Calculated properties

PbSi4C5 (I-4) was studied in GFN1-xTB (tight binding), where its volume equals 12 Å³/atom.
GaAl2P3 (Imm2, #44) (on the lattice of GaAl2As3) was studied in PBE0@PBE, where its calculated band gap equals 3.1 eV.